First-principles data

Within DFT (r2SCAN), the (111) surface of La2FePd6 in Fm-3m is found to have a work function Φ of 4.2 eV.